When the aqueous conversion of [Cu(C6H18N4)]⁺ (roughly tetrahedral, singlet, ligand bound by 4 amine N) to [Cu(C6H18N4)(H2O)]⁺ (tetrahedral, singlet, ligand bound by 3 amine N) (balanced by liquid water; ligand, in any protonation state: triethylenetetramine) is calculated with PBE0-D3(BJ)/SMD//B3LYP-D4 with no outer waters (remark: not checked against measurements), the standard Gibbs energy change at 25 °C is 31.5 kJ/mol.

When the aqueous conversion of [Ru(NH3)4(H2O)2]⁴⁺ (octahedral, triplet) to [Ru(NH3)4(H2O)3]⁴⁺ (capped trigonal prismatic, singlet) (balanced by liquid water) is calculated with ωB97M-V/SMD//B3LYP-D4 with no outer waters (remark: not checked against measurements), the standard Gibbs energy change at 25 °C is 10.1 kJ/mol.

When the aqueous conversion of [Pb(HSO4)(H2O)5]⁺ (roughly octahedral, singlet, ligand bound by 1 sulfuryl O, protonated at sulfuryl O) to [Pb(HSO4)(H2O)4]⁺ (square pyramidal, singlet, ligand bound by 1 sulfuryl O, protonated at sulfuryl O) (balanced by liquid water; ligand, in any protonation state: sulfate) is calculated with PBE0-D3(BJ)/SMD//B3LYP-D4 with no outer waters (remark: not checked against measurements), the standard Gibbs energy change at 25 °C is -12.9 kJ/mol.

We ran r²SCAN-D4/SMD//B3LYP-D4 with no outer waters on the aqueous conversion of [Pb(H3SiO4)2(H2O)2] (distorted seesaw, singlet, ligand bound by 2 O, protonated at O ×6) to [Pb(H3SiO4)2(H2O)] (trigonal pyramidal, singlet, ligand bound by 2 O, protonated at O ×6) (balanced by liquid water; ligand, in any protonation state: silicate) (remark: not checked against measurements) and found that its standard Gibbs energy change at 25 °C is -8.7 kJ/mol.

When the aqueous conversion of [Ce(C2O4)2(OH)(H2O)2]²⁻ (distorted capped trigonal prismatic, doublet, ligand bound by 4 carboxyl O) to [Ce(C2O4)2(OH)]²⁻ (trigonal bipyramidal, doublet, ligand bound by 4 carboxyl O) (balanced by liquid water; ligand, in any protonation state: oxalate) is calculated with PBE0-D3(BJ)/SMD//B3LYP-D4 with no outer waters (remark: not checked against measurements), the standard Gibbs energy change at 25 °C is -8.7 kJ/mol.

When the aqueous conversion of [Fe(C4H5O6)(H2O)4]⁺ (octahedral, quintet, ligand bound by 1 alcohol OH and 1 carboxyl O, protonated at alcohol O, carboxyl O and coordinated alcohol O) to [Fe(C4H5O6)(H2O)3]⁺ (octahedral, quintet, ligand bound by 1 alcohol OH and 2 carboxyl O, protonated at alcohol O, carboxyl O and coordinated alcohol O) (balanced by liquid water; ligand, in any protonation state: L-tartrate) is calculated with PBE0-D3(BJ)/SMD//B3LYP-D4 with no outer waters (remark: not checked against measurements), the standard Gibbs energy change at 25 °C is 7.7 kJ/mol.

When the aqueous conversion of [Ce(C3H2O4)2(H2O)4]⁻ (square antiprismatic, doublet, ligand bound by 4 carboxyl O) to [Ce(C3H2O4)2(H2O)4]⁻ (capped octahedral, doublet, ligand bound by 3 carboxyl O) (ligand, in any protonation state: malonate) is calculated with r²SCAN-D4/SMD//B3LYP-D4 with no outer waters (remark: not checked against measurements; Ce's f orbital was held fixed, which can move it by several kJ/mol), the standard Gibbs energy change at 25 °C is 15.3 kJ/mol.

When the aqueous conversion of [Sb(C6H4O7)(H2O)2]⁻ (roughly square pyramidal, singlet, ligand bound by 1 alcohol O and 2 carboxyl O) to [Sb(C6H5O7)(OH)(H2O)]⁻ (square pyramidal, singlet, ligand bound by 1 alcohol O and 2 carboxyl O, protonated at carboxyl O) (balanced by liquid water; ligand, in any protonation state: citrate) is calculated with LC-ωPBE-D3(BJ)/SMD//B3LYP-D4 with no outer waters (remark: not checked against measurements), the standard Gibbs energy change at 25 °C is -5.5 kJ/mol.